## AsCuLi2S4 (space group I-42m)
r2SCAN results
mean electron mass: 0.44 m_e